Simulation summary

formula, space group, method, B0 [GPa], observed
karrooite (magnesium dititanate), "Cmcm, orthorhombic", r2SCAN meta-GGA, 178, "bulk modulus 158 GPa (karrooite (pseudobrookite type), disordered cations, K' fixed at 4, high-pressure X-ray diffraction)"
hexagonal Y3AlN2, "P6_3/mmc, hexagonal", r2SCAN meta-GGA, 109, -